Computed values

Compound; Space group; System; Functional; Result
ZrVPt4Ga2; P-6m2; m/n superlattice, m = 1, n = 1; GGA-PBEsol; "density 13.70 g/cm³; mean distance to the nearest neighbour 2.601 Å; lattice constant a 4.226 Å; lattice constant c 8.326 Å; mean distance from Zr to its 14 nearest neighbours 3.030 Å; mean distance from V to its 14 nearest neighbours 2.915 Å"
Zr3Pb; P63/mmc; -; r2SCAN meta-GGA; "density 8.721 g/cm³; mean distance to the nearest neighbour 3.173 Å; lattice constant a 6.358 Å; lattice constant c 5.230 Å; mean distance from Pb to its 12 nearest neighbours 3.188 Å"
ordered ZrSnS2.5SeTe0.5; P3m1; m/n superlattice, m = 2, n = 2; r2SCAN+D3(BJ); "density 4.839 g/cm³; mean distance to the nearest neighbour 2.625 Å; lattice constant a 3.745 Å; lattice constant c 24.46 Å; mean distance from Sn to its 6 nearest neighbours 2.667 Å; mean distance from Zr to its 6 nearest neighbours 2.630 Å"
Ba2AgIrS4; C2/m; m/n superlattice, m = 1, n = 1; r2SCAN meta-GGA; "density 5.639 g/cm³; mean distance to the nearest neighbour 2.575 Å; lattice constant a 10.82 Å; lattice constant b 6.890 Å; lattice constant c 5.564 Å; β of the conventional cell 93.19 °"
ordered TaMo0.5W0.5N; P4mm; m/n superlattice, m = 1, n = 1; r2SCAN meta-GGA; "density 14.90 g/cm³; mean distance to the nearest neighbour 2.197 Å; lattice constant a 3.084 Å; lattice constant c 7.847 Å; mean distance from Mo to its nearest neighbour 2.190 Å; mean distance from W to its nearest neighbour 2.195 Å"
ordered SnBiTe1.5Se1.5; P-1; m/n superlattice, m = 2, n = 2; r2SCAN+rVV10; "density 6.931 g/cm³; mean distance to the nearest neighbour 2.866 Å; lattice constant a 7.304 Å; lattice constant b 8.402 Å; lattice constant c 10.20 Å; mean distance from Te to its 6 nearest neighbours 3.270 Å"
TaTiNb4Mo6; Cmmm; m/n superlattice, m = 1, n = 1; r2SCAN meta-GGA; "density 9.852 g/cm³; mean distance to the nearest neighbour 2.771 Å; lattice constant a 4.530 Å; lattice constant b 13.63 Å; lattice constant c 6.420 Å; mean distance from Ti to its 8 nearest neighbours 2.780 Å"
ordered AgSbTe0.5Se0.5; P21/c; m/n superlattice, m = 2, n = 2; r2SCAN meta-GGA; "density 5.885 g/cm³; mean distance to the nearest neighbour 2.665 Å; lattice constant a 8.866 Å; lattice constant b 6.464 Å; lattice constant c 13.12 Å; β of the conventional cell 90.03 °"
Mn2FeIr2CoGa2; P-4m2; -; r2SCAN meta-GGA; "density 11.73 g/cm³; mean distance from Ga to its 8 nearest neighbours 2.583 Å"
Ti6AgAu; F4132; m/n superlattice, m = 2, n = 2; r2SCAN meta-GGA; "density 7.398 g/cm³; mean distance to the nearest neighbour 2.627 Å; lattice constant a 10.21 Å; mean distance from Au to its 12 nearest neighbours 2.842 Å; mean distance from Ag to its 12 nearest neighbours 2.863 Å"
ordered Sn0.5Ge0.5SiC; I-4m2; m/n superlattice, m = 1, n = 1; r2SCAN meta-GGA; "density 4.683 g/cm³; mean distance to the nearest neighbour 2.103 Å; lattice constant a 3.102 Å; lattice constant c 20.01 Å; mean distance from Ge to its 4 nearest neighbours 1.958 Å; mean distance from Sn to its 4 nearest neighbours 3.102 Å"
Nb2V2PdIn; Cmm2; m/n superlattice, m = 2, n = 2; r2SCAN meta-GGA; "density 8.614 g/cm³; mean distance to the nearest neighbour 2.655 Å; lattice constant a 3.368 Å; lattice constant b 13.72 Å; lattice constant c 8.491 Å; mean distance from Nb to its 14 nearest neighbours 2.980 Å"